{"compound": "gaseous ScCl3(NCMe)", "system": "name: (acetonitrile)trichloroscandium", "method": "G0W0@ωB97X-D3(BJ)//ωB97X-D3(BJ)", "remark": "not checked against measurements", "binding energy of occupied level 7 (counted from the highest, with levels of like energy grouped) [eV]": 16.8, "binding energy of occupied level 8 (counted from the highest, with levels of like energy grouped) [eV]": 17.8, "binding energy of occupied level 9 (counted from the highest, with levels of like energy grouped) [eV]": 19.3, "binding energy of occupied level 10 (counted from the highest, with levels of like energy grouped) [eV]": 23.5, "binding energy of occupied level 11 (counted from the highest, with levels of like energy grouped) [eV]": 26.8, "binding energy of occupied level 12 (counted from the highest, with levels of like energy grouped) [eV]": 30.9}